BeLi2I4(114) slab (I-4) | r2SCAN+rVV10 (remark: perhaps lowered by a distortion) | surface energy per unit area 0.28 J/m²
Cd2Sn2As3P (C2), (310) surface | r2SCAN+rVV10 | surface energy per unit area 0.76 J/m²
Ga8Ni3Y3(001) slab (Cm), treated as non-magnetic | PBEsol | surface energy per unit area 1.32 J/m²
Si2BP(010) slab (Cc) | r2SCAN+rVV10 | surface energy per unit area 1.92 J/m²
L10 AuCu(100) slab (P4/mmm) | r2SCAN | surface energy per unit area 1.29 J/m²
Rh4Ca3Ge13(110) slab (Pm-3n) | r2SCAN | surface energy per unit area 0.89 J/m²
FeCoBi2O6(102) slab (P4mm) | r2SCAN (remark: may be polar) | surface energy per unit area 0.92 J/m²
MgCl6(021) slab (P-1) | r2SCAN | surface energy per unit area 0.07 J/m²
Ru6NiTa5(100) slab (Immm), treated as non-magnetic | r2SCAN | surface energy per unit area 2.60 J/m²
YScO4(11-1) slab (Cm) | r2SCAN | surface energy per unit area 0.91 J/m²
L11 AgPd(01-12) slab | r2SCAN | surface energy per unit area 1.21 J/m²
In3PdSr(102) slab (Pnma) | r2SCAN | surface energy per unit area 0.79 J/m²
Ag2F5(1-10) slab (P-1) | r2SCAN (remark: may be polar) | surface energy per unit area 0.33 J/m²
CuNaS2(010) slab (Pnnm) | r2SCAN+rVV10 | surface energy per unit area 0.37 J/m²
inverse perovskite InTi3N(211) slab | r2SCAN | surface energy per unit area 2.03 J/m²
Al3Mn2(111) slab (P4132) | r2SCAN | surface energy per unit area 1.50 J/m²
lanthanum cobaltite (LaCoO3) (C2/c), (10-2)-oriented surface | r2SCAN | surface energy per unit area 1.24 J/m²
ZnCuAgGeTe4(103) slab (I-4) | r2SCAN+rVV10 | surface energy per unit area 0.51 J/m²
murdochite-type MnNi6O8(111) slab | r2SCAN | surface energy per unit area 1.97 J/m²
AgNa5O4(11-1) slab (C2/m) | r2SCAN | surface energy per unit area 0.48 J/m²
8H-SiC (P63mc), (11-20) surface | r2SCAN | surface energy per unit area 3.12 J/m²; vs experiment: SiC (hexagonal, P63mc): mean surface energy 3 J/m²
Sc3Ni3Ga (Cmcm), (131) surface, no spin | r2SCAN | surface energy per unit area 1.61 J/m²
V5B6(010) slab (Cmmm) | r2SCAN | surface energy per unit area 3.94 J/m²
c-sodium tetraselenophosphate(310) slab | r2SCAN+rVV10 (remark: perhaps lowered by a distortion) | surface energy per unit area 0.55 J/m²